DFT results

Q: What does r2SCAN ΔSCF on r2SCAN+rVV10 geometries give for a Cl atom (in C10H10ClHf; bonded to Hf, and to Hf of the surface) of the adsorbed product of the step O-H* + HfCp2Cl2 → O-Hf(C5H5)2Cl* + HCl on hydroxylated (-111) surface of monoclinic HfO2 with 2.3 terminal and 2.3 bridging OH groups per nm² (coverage 0.76 per nm²) (remark: its lab check passed, but had no case like this; the product may have lower forms)?
A: The Cl 2p3/2 binding energy (referenced to the vacuum level of the adsorbate-free surface, calibrated to one measured line) is 204.12 eV.

Task: estimate the HSE06 ΔSCF on r2SCAN+rVV10 geometries result for a Cl atom (bonded to Si of the surface) of reacted ClF3 (split into Cl (on Si) and 3 × F (on Si)) on Si(100)-(2×1), with one Cl on each dimer atom (coverage 0.85 per nm²) (remark: other products may be lower).
Answer: Cl 2p3/2 binding energy (referenced to the vacuum level of the adsorbate-free surface, calibrated to one measured line) 204.23 eV

Task: estimate the RPBE ΔSCF on r2SCAN+rVV10 geometries result for a Cl atom (bonded to Ta; Cl-Ta 2.30 Å) of intact adsorbed TaCl5 on Mo(110) slab with a p(2×1) array of O adatoms in threefold-coordinated hollows (½ monolayer) (coverage 0.89 per nm²) (remark: its lab check passed, but had no case like this; at best metastable, as a reacted form is lower; a charge-transfer final state, so the main line may lie higher).
Answer: chlorine 2p3/2 electron binding energy below the Fermi level after calibration against a single experimental peak 198.74 eV

Task: estimate the r2SCAN ΔSCF on r2SCAN+rVV10 geometries result for a Cl atom (in CHCl2HfO2; bonded to Hf; one of 2 alike) of the adsorbed product of the step O-HfCl3* + HCOOH → O-HfCl2(O2CH)* + HCl (earlier: HfCl4 binds at O-H and loses Cl as HCl) on α-cristobalite SiO2(101) surface with 4.9 single silanol groups per nm² (coverage 0.61 per nm²) (remark: its lab check passed, but had no case like this; the product may have lower forms).
Answer: Cl 2p3/2 binding energy (referenced to the vacuum level of the adsorbate-free surface, calibrated to one measured line) 204.79 eV